r²SCAN run on GdZnSi (I-4m2) finished: modulus of rigidity = 65 GPa, elastic modulus = 157 GPa
r²SCAN+rVV10 run on BaPd3As2Te2 (R-3m) finished: net magnetic moment μ = 0.00 μB/atom
r²SCAN+rVV10 run on TlCoF3 (P4/mmm) finished: volume per atom = 13.8 Å3/atom
r²SCAN+U run on MnSi(BO3)2 (R-3) finished: net magnetic moment μ = 0.00 μB/atom
r²SCAN run on RbFeBrCl2 (I4/mcm) finished: D_calc = 3.73 g cm⁻³, crystal binding energy relative to isolated atoms = 3.34 eV/atom
r²SCAN run on Li4SnS4 (P2221) finished: calculated band gap = 2.53 eV; vs experiment: Li4SnS4 (orthorhombic, Pnma): band gap = 3.54 eV
r²SCAN+rVV10 run on NaNi2TeO6 (P1) finished: D_calc = 5.69 g cm⁻³, decomposition energy (negative if stable) = 37 meV/atom, crystal binding energy relative to isolated atoms = 4.37 eV/atom
r²SCAN+rVV10 run on RbAlF4 (Cmcm) finished: net magnetic moment μ = 0.00 μB/atom